DFT results

rev-vdW-DF2 run on Mo in place of one Ir atom 0.3 Å below the Al/Ir-terminated IrAl(110) surface (remark: this method missed its lab check on pure metals; run without spin, though it may be magnetic) finished: substitution energy (Mo taken from solid Mo, Ir returned to solid Ir) = 1.96 eV, segregation energy (from the like site 4.4 Å deep, negative if this site is favored) = -0.20 eV
r2SCAN+rVV10//rev-vdW-DF2 run on dissociation of MoCl₅* into MoCl₄* and Cl* on Si-terminated hexagonal MoSi₂(10-11) (remark: this method puts whole depositions too far uphill; the surface itself rearranges) finished: reaction energy (each species adsorbed separately) = -0.51 eV
DD-PBE0 run on N_O in amorphous In-Ga-Zn-O (In:Ga:Zn = 5:1:6), O site, original bond lengths 1.83 Å (Ga), 1.90 Å (Zn), 2.20 Å (In) (remark: a learned potential made the glass; not checked against measurements, and a related check on crystals missed; one site in one model) finished: transition level below conduction band (+1/-1) = 0.32 eV, transition level above valence band (+1/-1) = 2.45 eV
DD-PBE0 on HSE06 geometries run on diamond cubic Si, vacancy–tellurium defect pair (VSi–TeSi), charge +1, spin 1/2, about Cs symmetry, nucleus: Si with 4 Si at 2.35 to 2.36 Å, 5.91 Å from the atom with the most spin, mean of 2 alike finished: net spin on the atom (in its Voronoi cell) = 0.016 electrons
r2SCAN with HSE06 band edges run on YAG (Y3Al5O12) [Ia-3d], Mo on Al's site, on the 16a site with 6 O neighbours at a mean 1.92 Å, in the growth that favours it most, with chemical potentials relative to the elements of -0.06 eV for Mo and -3.56 eV for Al (remark: an unsure finite-size correction; not checked against measurements) finished: formation energy with Fermi level at valence band top (charge +3) = -7.05 eV
r2SCAN-D4//PBE0-D3(BJ) run on gas-phase reaction Al(iPr)3 + NH3 → Al(iPr)2(NH2) + C3H8 (remark: not checked against measurements; the barrier from the reactants' complex may be much higher) finished: activation enthalpy at 298 K (one step, from separated reactants) = -19.0 kJ/mol
r²SCAN run on Pd5InAs [P4/mmm], r2SCAN structure finished: product ρλ of resistivity and mean free path (constant mean free path, along a) = 37.9 ×10⁻¹⁶ Ω m², product ρλ of resistivity and mean free path (constant mean free path, along c) = 25.3 ×10⁻¹⁶ Ω m², product ρλ of resistivity and mean free path (constant mean free path, from the conductivity's mean over directions) = 32.5 ×10⁻¹⁶ Ω m²
r2SCAN+rVV10 run on 3-hexyne adsorbed on amorphous Si3N4 with 4.3 NH2 and 4.3 NH per nm², not dissociated, surface concentration 0.86E14 cm-2 (remark: one small patch, and a learned potential made the glass; the surface is metastable, as it has a lower form; at best metastable, as a reacted form is lower in r2SCAN+rVV10) finished: deformation energy of the surface = 0.06 eV, deformation energy of the adsorbate = 0.01 eV, interaction energy of the deformed adsorbate and surface = -0.80 eV, nonlocal dispersion term of the adsorption energy = -0.40 eV